rev-vdW-DF2 predicts that an ordered monolayer of the amine C8H19N (R-NH2 → RNH2*, R = octyl) on bare tetragonal W2N(001), of the β-Mo2N type (5.46 molecules per nm², 1 per cell) (remark: this kind of calculation missed its lab check; such tilts were far too large) has a tilt of the tails from the surface normal of 21 degrees.

rev-vdW-DF2 predicts that an ordered monolayer of the phosphonic acid C12H24F3O3P (R-PO(OH)2 → RPO3H* + H*, R = 12,12,12-trifluorododecyl, H* on a surface anion) on pristine GaN(10-10) (3.04 molecules per square nanometre, with 1 in the computational cell) (remark: this kind of calculation missed its lab check; such tilts were far too large; protons moved, so the layer isn't quite the equation's product) has a tilt of the tails from the surface normal of 54 degrees.

rev-vdW-DF2 gives an ordered monolayer of the thiol C12H10S (R-SH → RS* + H*, R = biphenyl-4-yl, H* on a surface anion) on rutile SnO2, clean (110) surface (2.33 molecules per square nanometre, with 1 in the computational cell) (remark: this kind of calculation missed its lab check; sensitive to the slab's thickness; such tilts were far too large) a tilt of the tails from the surface normal of 57 degrees.

rev-vdW-DF2 predicts that an ordered monolayer of the thiol C10H5F17S (R-SH → RS* + ½ H2, R = 1H,1H,2H,2H-perfluorodecyl) on bare WC(0001), ending in W (2.28 molecules per square nanometre, with 1 in the computational cell) (remark: this kind of calculation missed its lab check; such tilts were far too large) has a tilt of the tails from the surface normal of 57 degrees.

rev-vdW-DF2 gives an ordered monolayer of the carboxylic acid C7HF5O2 (R-COOH → RCOO* + ½ H2, R = pentafluorophenyl) on clean nickel (111) surface (2.75 molecules per square nanometre, with 1 in the computational cell) (remark: this kind of calculation missed its lab check; such tilts were far too large) a tilt of the tails from the surface normal of 6 degrees.

rev-vdW-DF2 predicts that an ordered monolayer of the phosphonic acid C8H19O3P (R-PO(OH)2 → RPO3* + H2, R = octyl) on bare Ag(111) (3.47 molecules per nm², 1 per cell) (remark: this kind of calculation missed its lab check; such tilts were far too large) has a tilt of the tails from the surface normal of 51 degrees.

rev-vdW-DF2 gives an ordered monolayer of the silanetriol C11H26O3Si (O-H* + R-Si(OH)3 → O-Si(OH)2R* + H2O, R = undecyl) on 4H-SiC(0001) with one OH on every top-layer Si atom (4.07 molecules per square nanometre, with 1 in the computational cell) (remark: this kind of calculation missed its lab check; on the hexagonally stacked one of this polytype's two terraces; such tilts were far too large; the silanes aren't cross-linked) a tilt of the tails from the surface normal of 43 degrees.